Compound, System, Theory, Remark, "IE shift vs. bare film (from bulk Ev, avg. of both faces) [eV]"
a free-standing (111) film of 5 cation layers cut from non-polar orthorhombic (Pbcn) ZrO2, "indexed on a 5.0 × 5.6 × 5.2 Å cell, with 2 H2O taken up on each face per 48 Å² cell", one-shot HSE06 on r2SCAN+rVV10 orbitals and geometries, not checked against measurements; the Pbcn crystal isn't quite a minimum; it may have no barrier to the lower form; sensitive to the arrangement of H; only metastable, 0.08
"slab model of the orthorhombic Pca21 Hf₀.₅Zr₀.₅O₂ (101) surface (free-standing, 8 cation layers)", "polar axis [001], Hf planes alternating with Zr planes, adsorbed F⁻ (positive face) and H⁺ (negative face), each at a coverage of 1 per 37 Å²", one-shot HSE06 on r2SCAN+rVV10 orbitals and geometries, not checked against measurements; sensitive to the arrangement of H, -0.10
"freestanding HfO₂ membrane with (101) faces and 5 cation layers, derived from the tetragonal P42/nmc polymorph", "top and bottom surfaces each with 1 H₂O added per 45 Å², Miller indices of the 3.6 × 3.6 × 5.2 Å cell", one-shot HSE06 on r2SCAN+rVV10 orbitals and geometries, not checked against measurements; sensitive to the arrangement of H, -0.44
a free-standing (001) film of 10 cation layers cut from rutile (P42/mnm) TiO2, "2×2 cell, with 4 HCl taken up on each face per 84 Å² cell", one-shot HSE06 on r2SCAN+rVV10 orbitals and geometries, not checked against measurements; sensitive to the arrangement of H, 2.05